Relaxed structures from a DFT study of interstitial H in amorphous In-Si-Zn oxide (In:Si:Zn = 3:1:2)

They can include metastable forms and reference structures, such as a clean host or a free molecule. Learned potentials proposed many of the starting structures, and made any amorphous part.

A periodic cell (In30O85Si10Zn20), relaxed in r2SCAN:
145
Lattice="12.1885 0 0 0 12.1885 0 0 0 12.1885" pbc="T T T"
O 12.17 1.289 0.065
O 4.919 3.497 0.062
O 6.469 5.826 0.109
O 2.696 11.103 0.144
Si 3.433 0.314 0.342
In 3.258 9.078 0.349
O 3.748 6.89 0.67
O 10.188 7.122 1.048
O 7.172 11.187 1.055
O 2.345 3.799 1.239
In 1.843 6.036 1.304
O 1.453 8.28 1.275
Zn 9.257 11.169 1.317
Zn 0.959 2.388 1.436
O 11.269 3.149 1.365
O 6.915 7.979 1.528
In 11.546 8.762 1.457
O 11.814 10.999 1.546
In 5.402 6.56 1.804
O 3.539 0.842 1.897
Zn 6.772 0.617 2.106
In 10.234 4.774 2.066
In 4.171 3.003 2.166
In 6.11 9.813 2.212
O 0.048 5.704 2.278
Zn 8.681 7.645 2.271
O 9.597 9.441 2.355
O 8.799 0.503 2.485
O 6.07 2.308 2.523
O 4.033 9.477 2.46
O 0.815 1.004 2.782
O 8.726 3.188 2.883
Si 0.34 11.644 2.852
O 5.174 4.985 3.045
O 8.639 5.853 3.04
O 1.702 10.781 3.133
In 1.956 8.689 3.31
Si 9.057 1.712 3.502
O 2.454 6.599 3.488
In 3.629 11.52 3.476
O 5.76 11.585 3.539
In 6.943 3.926 3.627
O 11.987 8.27 3.66
O 10.574 1.864 4.048
O 3.186 3.202 3.989
O 6.338 8.725 4.111
O 11.559 11.361 4.14
Zn 1.783 1.847 4.214
O 10.916 4.588 4.202
In 0.36 6.176 4.317
In 10.321 9.6 4.322
O 8.103 1.487 4.831
Zn 4.608 8.305 4.763
Si 11.077 3.117 4.929
In 3.553 5.08 4.856
O 8.807 8.003 4.895
O 3.043 0.619 5.022
In 9.303 5.95 5.027
O 3.096 9.451 5.003
O 8.147 10.419 5.053
O 0.438 2.797 5.216
Si 7.507 8.933 5.244
In 6.775 12.088 5.342
O 5.742 3.413 5.359
O 7.678 4.87 5.579
Zn 4.337 2.086 5.682
O 4.585 6.682 5.671
O 1.577 5.339 5.84
Zn 12.064 11.516 6.025
O 10.162 3.331 6.247
O 10.925 6.373 6.255
O 10.809 9.845 6.319
O 1.222 8.147 6.393
Si 2.348 9.315 6.48
O 5.1 0.429 6.62
Si 6.685 4.019 6.587
O 3.483 3.605 6.707
O 6.8 8.681 6.694
O 1.571 10.749 6.737
In 1.442 3.421 6.936
Zn 3.023 0.062 6.989
O 10.835 0.5 6.959
In 8.963 1.752 6.982
Zn 9.593 11.116 7.166
O 7.799 12.114 7.184
Zn 1.914 6.558 7.376
O 7.286 2.832 7.462
Zn 10.668 4.81 7.534
In 11.351 8.103 7.457
O 3.55 8.959 7.511
O 1.624 1.438 7.628
O 5.896 5.002 7.613
In 5.224 7.062 7.627
Zn 6.085 0.245 8.307
O 12.072 3.67 8.252
Zn 11.663 1.535 8.501
O 3.458 6.198 8.459
O 9.409 8.264 8.495
In 4.18 4.091 8.63
In 7.48 9.478 8.605
O 0.447 6.585 8.667
O 9.256 5.002 8.807
Zn 0.988 10.891 8.839
O 2.887 11.537 8.949
O 9.679 1.95 9.008
Zn 8.453 6.661 9.049
O 12.079 9.335 9.019
O 9.217 10.877 9.015
O 5.704 10.572 9.142
O 4.511 2.034 9.224
O 6.583 7.515 9.216
Zn 3.836 9.869 9.252
In 2.32 1.299 9.624
O 0.279 0.215 9.82
O 2.281 3.587 9.784
In 0.429 4.825 9.99
O 7.071 0.521 10.175
In 9.17 0.389 10.29
In 9.154 3.624 10.34
In 10.014 9.43 10.339
O 4.83 5.21 10.368
In 0.703 7.877 10.422
Zn 3.417 6.613 10.477
O 2.813 8.547 10.473
O 6.995 3.641 10.765
O 7.834 9.556 10.783
In 5.716 1.91 10.871
O 11.36 3.416 10.863
O 11.303 6.375 10.92
O 8.813 7.184 10.99
In 6.318 10.952 11.238
O 1.715 5.987 11.295
Si 5.871 4.612 11.441
In 6.824 7.831 11.444
Zn 2.894 3.592 11.591
O 11.682 9.172 11.595
O 2.753 1.526 11.676
O 9.969 11.255 11.68
Zn 11.959 11.621 11.75
O 9.494 1.961 11.773
Si 9.961 6.372 11.797
O 5 0.283 11.996
O 5.296 9.253 11.978
Si 11.033 2.422 12.115
O 9.419 4.893 12.174

A periodic cell (HIn30O85Si10Zn20, charge +1), relaxed in r2SCAN:
146
Lattice="12.1885 0 0 0 12.1885 0 0 0 12.1885" pbc="T T T"
O 2.398 11.243 0.015
O 6.423 5.817 0.065
O 12.169 1.374 0.164
In 3.201 9.235 0.228
Si 3.316 0.36 0.261
O 5.394 3.251 0.383
O 3.79 6.901 0.438
O 7.188 11.246 1.024
O 2.382 3.831 1.214
In 2.019 6.043 1.249
O 10.337 6.806 1.218
O 11.352 3.415 1.286
O 1.47 8.224 1.268
Zn 9.294 11.183 1.264
Zn 1.016 2.388 1.484
O 6.887 8.027 1.489
In 11.528 8.746 1.494
O 11.834 10.963 1.543
O 3.461 0.889 1.814
In 5.346 6.578 1.802
In 9.826 4.6 1.989
O 4.223 10.011 2.011
Zn 6.79 0.628 2.165
In 4.189 2.974 2.185
Zn 8.652 7.583 2.232
O 9.561 9.38 2.311
In 6.303 9.887 2.339
O 8.844 0.453 2.509
H 4.154 8.71 2.582
O 0.847 0.948 2.805
O 5.969 2.147 2.896
O 8.593 3.104 2.869
Si 0.383 11.575 2.858
O 5.104 4.939 3.016
O 8.409 5.784 3.04
O 4.016 7.772 2.991
O 1.725 10.664 3.117
In 1.874 8.516 3.35
O 1.805 6.27 3.35
In 3.646 11.578 3.372
Si 9.092 1.669 3.512
O 5.818 11.579 3.612
In 6.842 3.921 3.687
O 11.89 8.19 3.654
O 10.635 1.999 3.892
O 3.196 3.111 4.03
O 11.002 4.742 3.985
O 11.568 11.32 4.132
O 6.356 8.75 4.183
Zn 1.746 1.809 4.284
In 10.287 9.593 4.318
Si 11.119 3.257 4.783
In 0.323 6.295 4.825
Zn 4.646 8.117 4.823
O 8.231 1.42 4.878
O 8.82 7.955 4.864
O 3.014 0.533 4.999
In 3.637 4.877 5.033
In 9.268 5.91 4.984
O 3.06 9.293 4.988
O 8.203 10.374 5.124
O 0.462 2.968 5.164
Si 7.54 8.891 5.292
O 5.686 3.473 5.449
In 6.805 12.074 5.387
O 7.625 4.921 5.63
Zn 4.359 1.995 5.668
O 4.547 6.553 5.829
O 10.107 3.458 6.038
Zn 12.058 11.482 6.028
O 1.732 5.348 6.082
O 10.883 6.357 6.269
O 1.111 8.047 6.292
O 10.795 9.821 6.328
Si 2.264 9.222 6.426
O 5.094 0.398 6.606
Si 6.703 4.013 6.652
O 6.862 8.58 6.745
O 1.524 10.659 6.715
O 3.503 3.465 6.784
O 10.839 0.502 6.934
In 9.038 1.749 6.943
Zn 3 12.157 6.942
In 1.45 3.37 7.017
Zn 9.58 11.11 7.173
O 7.805 12.124 7.217
O 7.36 2.803 7.435
Zn 10.584 4.746 7.507
In 11.328 8.12 7.515
O 1.568 1.344 7.572
Zn 2.114 6.636 7.565
O 3.348 8.783 7.553
In 5.345 6.978 7.702
O 5.938 4.924 7.758
O 11.974 3.613 8.186
Zn 6.056 0.269 8.322
Zn 11.673 1.475 8.524
O 9.43 8.245 8.548
In 7.502 9.485 8.629
In 4.208 4.006 8.694
O 3.634 6.178 8.691
O 0.499 6.594 8.676
O 9.245 4.997 8.816
Zn 1.018 10.843 8.889
O 2.9 11.477 8.896
O 9.677 1.904 9.006
O 9.233 10.87 9.03
O 12.054 9.338 9.078
O 5.711 10.558 9.054
O 4.559 1.927 9.214
Zn 8.516 6.661 9.162
Zn 3.858 9.801 9.211
O 6.662 7.459 9.274
In 2.364 1.26 9.561
O 2.199 3.525 9.584
O 0.339 0.215 9.859
In 0.378 4.779 9.905
O 7.072 0.492 10.242
In 9.166 0.372 10.329
In 9.095 3.563 10.29
In 0.657 7.827 10.444
In 10.004 9.438 10.388
O 2.662 8.552 10.462
O 6.954 3.654 10.622
Zn 3.455 6.617 10.632
O 4.512 4.728 10.733
O 11.332 3.381 10.786
O 7.833 9.572 10.805
In 5.689 1.849 10.93
O 11.305 6.269 10.922
O 8.9 7.273 11.149
In 6.264 10.912 11.224
O 1.707 5.779 11.328
In 6.811 7.829 11.449
Zn 2.782 3.753 11.469
O 2.783 1.659 11.602
Si 5.901 4.463 11.569
O 5.159 9.168 11.587
O 11.575 8.962 11.655
O 10.086 11.275 11.673
O 9.514 1.99 11.834
Si 10 6.309 11.845
Zn 12.105 11.712 11.789
O 4.856 0.16 11.908
Si 11.051 2.507 12.119
O 9.298 4.857 12.096

A periodic cell (HIn30O85Si10Zn20, charge +1), relaxed in HSE06:
146
Lattice="12.1885 0 0 0 12.1885 0 0 0 12.1885" pbc="T T T"
O 2.475 11.231 0.013
O 12.171 1.41 0.147
O 6.416 5.812 0.068
In 3.216 9.23 0.238
Si 3.355 0.362 0.259
O 5.389 3.239 0.378
O 3.787 6.888 0.458
O 7.173 11.216 1.043
O 2.392 3.838 1.218
In 2.01 6.056 1.244
O 10.359 6.809 1.211
O 11.345 3.427 1.282
O 1.479 8.25 1.252
Zn 9.255 11.175 1.256
Zn 1.005 2.404 1.483
O 6.88 8.014 1.518
In 11.534 8.765 1.478
O 11.874 10.974 1.514
O 3.483 0.898 1.809
In 5.34 6.573 1.806
In 9.834 4.608 1.993
O 4.207 9.989 2.05
Zn 6.787 0.622 2.176
In 4.199 2.99 2.193
Zn 8.666 7.587 2.222
O 9.571 9.39 2.293
In 6.273 9.872 2.351
O 8.842 0.487 2.479
H 4.139 8.67 2.613
O 0.859 0.955 2.806
Si 0.39 11.584 2.845
O 5.973 2.161 2.89
O 8.604 3.121 2.889
O 5.14 4.938 3.013
O 8.444 5.792 3.041
O 4.007 7.741 3.01
O 1.726 10.68 3.137
O 1.725 6.308 3.311
In 1.847 8.526 3.329
In 3.643 11.595 3.354
Si 9.099 1.678 3.506
O 11.871 8.224 3.618
O 5.81 11.584 3.611
In 6.847 3.911 3.687
O 10.641 2.007 3.892
O 3.207 3.148 4.031
O 11.003 4.743 4.004
O 11.547 11.32 4.092
O 6.324 8.766 4.212
Zn 1.764 1.835 4.277
In 10.28 9.584 4.298
Si 11.123 3.261 4.788
In 0.33 6.304 4.844
O 8.8 7.955 4.846
Zn 4.614 8.106 4.844
O 8.246 1.401 4.866
O 3.031 0.548 4.989
In 9.265 5.919 4.978
O 3.006 9.248 4.995
In 3.685 4.855 5.095
O 8.186 10.369 5.107
O 0.468 2.98 5.17
Si 7.528 8.891 5.293
In 6.814 12.068 5.373
O 5.691 3.471 5.452
O 7.643 4.899 5.626
Zn 4.377 1.981 5.691
O 4.599 6.539 5.856
O 10.122 3.433 6.049
Zn 12.007 11.48 5.985
O 1.774 5.386 6.087
O 0.999 8.067 6.234
O 10.87 6.356 6.264
O 10.757 9.814 6.307
Si 2.162 9.217 6.399
O 5.115 0.379 6.597
Si 6.726 3.987 6.644
O 1.473 10.674 6.68
O 3.504 3.458 6.803
O 6.886 8.57 6.759
O 10.833 0.491 6.947
In 9.053 1.73 6.936
Zn 2.96 12.162 6.921
In 1.452 3.401 7.013
Zn 9.569 11.096 7.182
O 7.814 12.118 7.196
O 7.379 2.773 7.408
Zn 10.575 4.738 7.505
In 11.317 8.129 7.509
O 1.569 1.382 7.587
Zn 2.164 6.696 7.589
O 3.172 8.734 7.568
In 5.425 6.902 7.717
O 5.96 4.87 7.768
O 11.997 3.648 8.189
Zn 6.077 0.201 8.304
Zn 11.685 1.489 8.518
O 9.447 8.246 8.569
In 4.201 4.002 8.712
O 3.693 6.176 8.701
O 0.536 6.616 8.681
In 7.493 9.448 8.655
O 9.233 4.983 8.813
Zn 0.997 10.864 8.869
O 2.887 11.483 8.858
O 9.68 1.9 9.006
O 9.199 10.858 9.035
O 12.05 9.343 9.067
O 5.695 10.509 9.064
O 4.545 1.945 9.233
Zn 8.559 6.659 9.203
Zn 3.81 9.787 9.175
O 6.685 7.44 9.29
In 2.373 1.263 9.558
O 2.201 3.538 9.605
O 0.348 0.228 9.859
In 0.396 4.801 9.908
O 7.064 0.466 10.233
In 9.151 0.376 10.312
In 9.108 3.569 10.291
In 0.659 7.846 10.436
In 9.999 9.448 10.385
O 2.67 8.552 10.478
O 6.965 3.643 10.644
Zn 3.452 6.611 10.645
O 4.521 4.719 10.74
O 11.335 3.413 10.782
O 7.828 9.557 10.813
In 5.707 1.849 10.91
O 11.295 6.28 10.893
O 8.895 7.264 11.173
In 6.261 10.895 11.234
O 1.694 5.808 11.337
Zn 2.807 3.731 11.482
In 6.822 7.821 11.476
O 2.8 1.639 11.591
Si 5.904 4.453 11.579
O 11.552 8.947 11.642
O 5.187 9.156 11.647
O 10.064 11.289 11.661
O 9.523 2.003 11.811
Si 10.016 6.31 11.848
Zn 12.063 11.755 11.781
O 4.9 0.181 11.919
Si 11.049 2.536 12.107
O 9.318 4.859 12.103

A periodic cell (HIn30O85Si10Zn20, charge +1), relaxed in r2SCAN:
146
Lattice="12.1885 0 0 0 12.1885 0 0 0 12.1885" pbc="T T T"
O 0.061 1.439 0.113
O 6.407 5.839 0.113
In 3.217 9.233 0.226
Si 3.355 0.39 0.264
O 5.518 3.217 0.464
O 3.775 6.919 0.471
O 1.46 8.285 1.146
O 7.093 11.198 1.059
O 10.418 6.927 1.218
Zn 9.134 11.175 1.196
O 11.414 3.447 1.285
O 2.443 3.853 1.273
In 1.977 6.063 1.288
In 11.537 8.951 1.33
Zn 1.07 2.428 1.485
O 11.889 11.095 1.47
O 6.867 7.962 1.568
O 3.464 0.896 1.827
In 5.247 6.596 1.92
In 9.89 4.606 2.003
Zn 6.74 0.554 2.203
In 4.248 2.968 2.223
Zn 8.673 7.599 2.233
O 9.513 9.437 2.178
O 3.953 9.754 2.229
In 6.057 9.791 2.259
O 8.838 0.403 2.524
O 0.841 1.04 2.833
O 8.659 3.053 2.831
Si 0.346 11.673 2.841
O 5.977 2.062 3.002
O 5.261 4.848 3.02
O 8.475 5.771 3.017
O 0.97 6.472 3.107
In 2.108 8.608 3.151
O 1.644 10.75 3.201
O 3.637 7.04 3.276
H 12.01 7.62 3.276
O 11.85 8.59 3.435
In 3.579 11.573 3.397
Si 9.121 1.621 3.511
O 5.717 11.498 3.581
In 6.942 3.838 3.691
O 10.655 1.958 3.949
O 11.438 11.434 4.042
O 3.234 3.185 4.061
O 10.934 4.694 4.053
O 6.226 8.66 4.159
In 10.098 9.768 4.187
Zn 1.758 1.918 4.295
Si 11.107 3.226 4.841
Zn 4.519 8.007 4.757
O 8.762 7.962 4.757
O 8.233 1.39 4.871
O 2.989 0.598 5
In 9.284 5.942 4.961
In 0.453 6.055 5.026
O 3.045 9.293 4.978
O 8.072 10.35 4.954
In 3.907 4.887 5.057
O 0.491 3.106 5.199
Si 7.448 8.856 5.213
In 6.762 12.051 5.336
O 5.743 3.481 5.461
Zn 4.392 1.988 5.666
O 7.746 4.829 5.672
O 4.745 6.553 5.925
Zn 11.98 11.483 5.913
O 10.131 3.352 6.124
O 0.922 8.068 6.053
O 2.002 5.401 6.165
O 10.685 9.836 6.197
O 10.895 6.317 6.28
Si 2.087 9.202 6.306
O 5.094 0.373 6.57
O 1.424 10.674 6.603
Si 6.782 3.949 6.675
O 6.904 8.588 6.733
O 3.611 3.431 6.828
O 10.845 0.471 6.947
In 9.035 1.661 6.949
Zn 2.928 12.166 6.88
In 1.565 3.415 7.08
Zn 9.586 11.075 7.187
O 7.779 12.01 7.18
O 7.34 2.675 7.435
In 11.303 8.158 7.392
Zn 10.552 4.693 7.522
O 3.015 8.692 7.544
O 1.544 1.375 7.579
Zn 2.321 6.738 7.658
O 6.065 4.85 7.817
In 5.551 6.897 7.758
O 12.038 3.682 8.176
Zn 6.004 0.299 8.312
Zn 11.711 1.519 8.481
O 9.454 8.29 8.513
O 0.637 6.624 8.65
In 7.485 9.537 8.61
In 4.298 3.977 8.739
O 9.252 5.028 8.837
O 3.819 6.18 8.78
Zn 0.961 10.913 8.771
O 2.869 11.481 8.79
O 12.074 9.36 8.919
O 9.715 1.941 8.998
O 9.232 10.908 9.037
Zn 3.77 9.777 9.097
O 5.636 10.52 9.071
O 4.63 1.867 9.22
Zn 8.6 6.715 9.207
O 6.746 7.488 9.338
O 2.262 3.518 9.536
In 2.397 1.257 9.555
O 0.345 0.235 9.84
In 0.443 4.842 9.89
O 7.085 0.484 10.22
In 9.18 0.423 10.319
In 9.144 3.609 10.32
In 0.713 7.943 10.329
O 2.753 8.554 10.435
In 9.982 9.464 10.36
O 7.016 3.672 10.672
Zn 3.508 6.575 10.694
O 11.371 3.467 10.781
O 4.554 4.63 10.801
O 7.815 9.589 10.79
O 11.401 6.389 10.928
In 5.746 1.869 10.955
O 8.986 7.357 11.171
In 6.251 10.925 11.21
O 1.79 5.673 11.356
Zn 2.782 3.775 11.489
In 6.859 7.833 11.534
O 11.682 9.175 11.504
O 2.832 1.685 11.59
Si 5.955 4.452 11.645
O 10.034 11.308 11.672
Zn 12.066 11.768 11.735
O 9.579 2.04 11.831
O 4.908 0.203 11.947
Si 10.098 6.392 11.869
O 5.26 9.22 11.889
Si 11.119 2.563 12.101
O 9.39 4.942 12.109
O 2.491 11.252 12.182

A periodic cell (HIn30O85Si10Zn20, charge +1), relaxed in HSE06:
146
Lattice="12.1885 0 0 0 12.1885 0 0 0 12.1885" pbc="T T T"
O 0.044 1.464 0.105
O 6.396 5.838 0.1
In 3.227 9.221 0.218
Si 3.38 0.386 0.257
O 5.5 3.219 0.449
O 3.764 6.903 0.476
O 1.473 8.291 1.149
O 7.075 11.166 1.079
O 10.429 6.955 1.198
Zn 9.117 11.177 1.204
O 11.395 3.455 1.285
O 2.442 3.845 1.288
In 1.977 6.06 1.291
In 11.553 8.958 1.324
Zn 1.049 2.431 1.486
O 11.917 11.092 1.456
O 6.845 7.972 1.561
O 3.476 0.902 1.815
In 5.244 6.592 1.906
In 9.886 4.616 2.004
Zn 6.735 0.552 2.208
In 4.243 2.985 2.223
Zn 8.679 7.615 2.192
O 9.524 9.45 2.187
O 3.981 9.78 2.213
In 6.07 9.787 2.316
O 8.821 0.453 2.491
O 0.851 1.031 2.832
Si 0.364 11.663 2.834
O 8.65 3.09 2.861
O 5.965 2.075 2.984
O 5.272 4.855 3.008
O 8.528 5.815 3.012
O 1.003 6.482 3.12
In 2.147 8.62 3.13
O 3.672 7.085 3.249
O 1.669 10.752 3.192
H 12.052 7.627 3.26
O 11.853 8.586 3.416
In 3.591 11.596 3.371
Si 9.11 1.643 3.507
O 5.721 11.507 3.601
In 6.915 3.825 3.697
O 10.645 1.969 3.941
O 11.452 11.412 4.025
O 3.242 3.2 4.063
O 10.953 4.696 4.065
O 6.241 8.663 4.188
In 10.109 9.749 4.189
Zn 1.773 1.917 4.291
Si 11.111 3.226 4.841
Zn 4.528 7.992 4.765
O 8.774 7.968 4.801
O 8.231 1.386 4.861
O 3.009 0.595 4.987
In 9.285 5.947 4.957
In 0.451 6.075 5.028
O 3.023 9.254 4.983
O 8.078 10.352 4.968
In 3.898 4.862 5.105
O 0.487 3.074 5.209
Si 7.462 8.861 5.239
In 6.775 12.05 5.345
O 5.742 3.479 5.469
Zn 4.397 1.979 5.68
O 7.738 4.84 5.651
O 4.729 6.537 5.94
Zn 11.965 11.48 5.903
O 10.138 3.351 6.122
O 0.898 8.063 6.072
O 1.981 5.39 6.162
O 10.674 9.841 6.193
O 10.892 6.324 6.275
Si 2.07 9.191 6.308
O 5.11 0.367 6.567
O 1.419 10.668 6.592
Si 6.791 3.957 6.667
O 3.598 3.43 6.834
O 6.906 8.594 6.751
In 9.044 1.667 6.945
Zn 2.919 12.155 6.869
O 10.841 0.468 6.955
In 1.553 3.405 7.082
Zn 9.58 11.081 7.2
O 7.793 12.042 7.173
O 7.373 2.701 7.422
In 11.28 8.173 7.384
Zn 10.562 4.692 7.523
O 2.997 8.691 7.546
O 1.561 1.375 7.584
Zn 2.314 6.734 7.664
O 6.057 4.839 7.809
In 5.55 6.872 7.765
O 12.046 3.683 8.186
Zn 6.011 0.263 8.311
Zn 11.706 1.519 8.49
O 9.459 8.292 8.527
In 7.469 9.506 8.634
In 4.288 3.97 8.741
O 0.647 6.61 8.674
O 9.259 5.022 8.841
O 3.821 6.171 8.777
Zn 0.959 10.919 8.767
O 2.869 11.48 8.787
O 12.073 9.36 8.902
O 9.707 1.931 9.006
O 9.194 10.891 9.044
Zn 3.761 9.773 9.103
O 5.644 10.512 9.074
O 4.632 1.877 9.227
Zn 8.613 6.712 9.218
O 6.745 7.474 9.329
In 2.406 1.253 9.549
O 2.263 3.508 9.535
O 0.352 0.241 9.838
In 0.453 4.84 9.9
O 7.078 0.468 10.24
In 9.158 0.422 10.31
In 9.146 3.613 10.318
In 0.682 7.961 10.309
O 2.715 8.538 10.443
In 9.953 9.467 10.37
O 7.022 3.665 10.686
Zn 3.474 6.565 10.694
O 11.361 3.486 10.782
O 4.56 4.626 10.787
O 7.803 9.573 10.805
In 5.754 1.872 10.945
O 11.404 6.395 10.922
O 8.976 7.347 11.173
In 6.243 10.911 11.227
O 1.788 5.626 11.384
Zn 2.793 3.76 11.496
In 6.843 7.824 11.527
O 11.643 9.159 11.497
O 2.837 1.664 11.577
Si 5.95 4.449 11.639
O 10.013 11.322 11.667
Zn 12.029 11.803 11.73
O 9.572 2.054 11.817
O 5.233 9.188 11.8
Si 10.106 6.4 11.865
O 4.936 0.219 11.954
Si 11.102 2.585 12.098
O 9.405 4.951 12.116
O 2.547 11.237 12.176

A periodic cell (HIn30O85Si10Zn20, charge +1), relaxed in r2SCAN:
146
Lattice="12.1885 0 0 0 12.1885 0 0 0 12.1885" pbc="T T T"
O 12.185 1.404 0.144
O 6.418 5.802 0.105
Si 3.361 0.367 0.231
O 5.457 3.195 0.326
In 3.239 9.234 0.253
O 3.807 6.917 0.484
O 7.149 11.181 1.068
O 2.417 3.814 1.177
In 1.991 6.054 1.208
O 10.408 6.79 1.211
O 11.347 3.44 1.254
O 1.519 8.238 1.273
Zn 9.22 11.125 1.263
Zn 0.992 2.437 1.479
In 11.594 8.756 1.494
O 11.94 10.985 1.514
O 6.902 7.968 1.576
O 3.469 0.891 1.795
In 5.318 6.592 1.892
In 9.798 4.6 1.97
In 4.227 2.956 2.061
Zn 6.772 0.577 2.163
In 6.067 9.799 2.248
O 3.967 9.864 2.237
Zn 8.689 7.592 2.278
O 9.617 9.371 2.267
O 8.836 0.457 2.465
O 0.831 1.029 2.822
O 8.552 3.092 2.842
O 5.91 2.081 2.891
Si 0.36 11.65 2.862
O 5.123 4.841 2.989
O 8.408 5.787 3.017
O 1.604 5.934 3.236
In 2.202 8.724 3.202
O 3.859 7.28 3.319
O 1.7 10.818 3.285
In 3.648 11.671 3.442
Si 9.092 1.667 3.472
O 11.99 8.279 3.599
O 5.779 11.537 3.583
In 6.797 3.797 3.754
O 10.627 2.033 3.855
O 3.124 3.314 3.954
O 10.944 4.774 3.954
O 11.459 11.396 4.067
O 6.322 8.761 4.177
Zn 1.715 1.813 4.342
In 10.302 9.586 4.279
In 3.365 5.463 4.507
H 3.799 3.005 4.579
Si 11.103 3.304 4.737
In 0.264 6.459 4.748
O 8.243 1.405 4.847
O 8.805 7.947 4.779
Zn 4.658 8.195 4.893
In 9.219 5.885 4.962
O 3.1 9.396 5.04
O 3.104 0.725 5.063
O 0.454 3.032 5.115
O 8.204 10.366 5.072
Si 7.538 8.889 5.248
In 6.83 12.044 5.329
O 5.817 3.169 5.564
O 7.561 4.889 5.602
O 4.482 6.622 5.923
Zn 11.977 11.495 5.945
O 10.103 3.472 6.008
O 1.745 5.494 5.99
O 10.842 6.393 6.228
O 1 8.133 6.167
O 10.762 9.811 6.298
Zn 4.524 1.914 6.361
Si 2.149 9.28 6.374
O 5.164 0.169 6.686
Si 6.75 3.939 6.692
O 6.922 8.558 6.735
O 1.432 10.731 6.651
O 3.504 3.469 6.792
O 10.837 0.495 6.92
In 9.082 1.735 6.911
In 1.471 3.502 6.925
Zn 2.837 12.183 6.907
Zn 9.585 11.081 7.182
O 7.859 12.108 7.163
Zn 10.589 4.783 7.453
Zn 2.228 6.743 7.511
In 11.341 8.121 7.504
O 1.495 1.443 7.565
O 7.52 2.858 7.56
O 3.089 8.78 7.592
In 5.456 6.899 7.703
O 5.953 4.859 7.765
O 12.014 3.708 8.125
Zn 6.209 0.022 8.323
Zn 11.721 1.52 8.465
O 0.582 6.657 8.626
O 9.464 8.23 8.579
In 4.152 4.091 8.693
O 3.696 6.232 8.724
In 7.535 9.389 8.663
O 9.286 5.013 8.796
O 2.861 11.521 8.831
Zn 0.975 10.884 8.881
O 9.749 1.89 8.986
O 9.224 10.845 9.038
O 4.501 2 9.146
O 12.057 9.359 9.064
Zn 3.782 9.817 9.14
O 5.694 10.416 9.128
Zn 8.569 6.649 9.232
O 6.696 7.414 9.328
In 2.34 1.311 9.535
O 2.179 3.576 9.614
O 0.329 0.24 9.865
In 0.388 4.838 9.863
O 7.092 0.453 10.173
In 9.117 3.56 10.235
In 9.216 0.372 10.306
In 0.724 7.864 10.411
In 10.035 9.43 10.412
O 2.762 8.59 10.475
O 6.974 3.679 10.579
O 11.366 3.409 10.748
Zn 3.507 6.63 10.662
In 5.712 1.86 10.794
O 4.518 4.734 10.761
O 7.844 9.548 10.828
O 11.311 6.311 10.858
O 8.936 7.295 11.191
In 6.301 10.909 11.249
O 1.706 5.882 11.3
Zn 2.802 3.733 11.456
In 6.857 7.808 11.542
O 2.811 1.651 11.569
Si 5.929 4.46 11.565
O 11.649 8.988 11.649
O 10.071 11.267 11.691
O 9.535 2.005 11.787
Si 10.051 6.311 11.846
Zn 12.089 11.734 11.795
O 4.912 0.204 11.885
O 5.291 9.222 11.963
Si 11.068 2.538 12.079
O 9.331 4.862 12.058
O 2.485 11.231 12.182
